DFT results

rhombohedral CoRu (11-20) (R-3m), 3.9 Å slab; PBEsol (remark: not the ground state); γ$_{surf}$: 3.06 J m⁻²
orthorhombic Ta$_{2}$O$_{5}$ (010) (Cmmm), 6.5 Å slab; PBEsol; γ$_{surf}$: 0.77 J m⁻²
TaWMo (P3m1), (11-20) surface, 6.8 Å film; rev-vdW-DF2 (remark: doubtful: it includes the strain energy of another functional's geometry); γ$_{surf}$: 3.38 J m⁻²
beta-Si$_{3}$N$_{4}$ (0001), 5.8 Å slab; LDA (remark: doubtful: it includes the strain energy of another functional's geometry); γ$_{surf}$: 3.13 J m⁻² [observed: Si3N4 (phase not stated): mean surface energy 1.8 J/m² (powder, clean, not oxidised)]
orthorhombic Nb$_{3}$Hf$_{2}$ (010) (Fmmm), 7.4 Å slab; PET-MAD-S 1.6 (machine-learned potential); γ$_{surf}$: 1.81 J m⁻²
rhombohedral Ga$_{2}$NP (11-20) (R3m), 5.3 Å slab; SevenNet-0 (machine-learned potential); γ$_{surf}$: 0.45 J m⁻²
perovskite ZrBaS$_{3}$ (001), 10.6 Å slab; PBE; γ$_{surf}$: 0.50 J m⁻²
rhombohedral B$_{4}$N$_{2}$AsP (11-20) (R3m), 5.9 Å slab; PBE; γ$_{surf}$: -0.75 J m⁻²
hcp Ni (10-10), 12.9 Å slab; PBE; γ$_{surf}$: 1.95 J m⁻² [observed: Ni (Fm-3m): mean surface energy 2.28 J/m² (crystal-vapor)]
SrB6 (Pm-3m), (110) surface, 5.9 Å film; PBEsol; γ$_{surf}$: 2.97 J m⁻²
lacunar spinel GaV$_{4}$S$_{8}$ (001) (F-43m), 4.9 Å slab; PBE; γ$_{surf}$: 0.29 J m⁻²
rhombohedral Al$_{2}$Tl$_{2}$AuCo (11-20) (R-3m), 6.3 Å slab; SevenNet-l3i5 (machine-learned potential); γ$_{surf}$: 0.77 J m⁻²
trigonal In$_{3}$Ag$_{2}$ (0001) (P-3m1), 17.5 Å slab; LDA (remark: doubtful: it includes the strain energy of another functional's geometry); γ$_{surf}$: 0.60 J m⁻²
orthorhombic CuCoSi$_{2}$ (010) (Pmn2$_{1}$), 10.3 Å slab; MACE-MPA-0 (machine-learned potential); γ$_{surf}$: 1.67 J m⁻²
trigonal CSi$_{3}$ (11-20) (P3m1), 6.8 Å slab; LDA (remark: doubtful: it includes the strain energy of another functional's geometry); γ$_{surf}$: 0.95 J m⁻²
rhombohedral ZnMg$_{3}$S$_{4}$ (11-20) (R-3m), 7.3 Å slab; PET-OMAD-S (machine-learned potential); γ$_{surf}$: 0.79 J m⁻²